Calculated properties

## TiSi₂O₆ in the amorphous state, one Kr atom, at one cell's bottleneck, in a ring of 4 Ti, 4 Si and 8 O atoms, centred 1.81 Å from the nearest atom of the undisturbed glass, closest contact Kr to O 2.78 Å
r2SCAN+rVV10 results
remark: a learned potential made the glass; bonds of the glass change
length of the hop over the barrier: 5.7 Å
largest net move of an atom of the glass in the hop over the barrier: 0.8 Å
barrier of that single hop from its shallower side (at coarser settings): 1.11 eV
barrier of that single hop from its deeper side (at coarser settings): 1.84 eV

## SiO₂ (amorphous, ordinary density, from bond switching), one HF molecule, at one cell's bottleneck, in a ring of 7 Si and 7 O atoms, centred 2.38 Å from the nearest atom of the undisturbed glass, closest contact H to O 1.57 Å
r2SCAN+rVV10 results
remark: the glass is a bond-switching model
length of the hop over the barrier: 2.9 Å
largest net move of an atom of the glass in the hop over the barrier: 0.2 Å
barrier of that single hop from its shallower side (at coarser settings): 0.17 eV
barrier of that single hop from its deeper side (at coarser settings): 0.19 eV

## amorphous Sc2O3, one He atom, at one cell's bottleneck, in a ring of 3 Sc and 3 O atoms, centred 1.82 Å from the nearest atom of the undisturbed glass, closest contact He to Sc 1.92 Å
r2SCAN+rVV10 results
remark: a learned potential made the glass
length of the hop over the barrier: 3.7 Å
largest net move of an atom of the glass in the hop over the barrier: 0.8 Å
barrier of that single hop from its shallower side (at coarser settings): 0.87 eV
barrier of that single hop from its deeper side (at coarser settings): 1.04 eV

## ZrSiO₄ in the amorphous state, one Ne atom, at one cell's bottleneck, in a ring of 5 Zr and 5 O atoms, centred 1.6 Å from the nearest atom of the undisturbed glass, closest contact Ne to O 2.31 Å
r2SCAN+rVV10 results
remark: a learned potential made the glass; bonds of the glass change
length of the hop over the barrier: 3.1 Å
largest net move of an atom of the glass in the hop over the barrier: 0.2 Å
barrier of that single hop from its shallower side (at coarser settings): 0.56 eV
barrier of that single hop from its deeper side (at coarser settings): 0.57 eV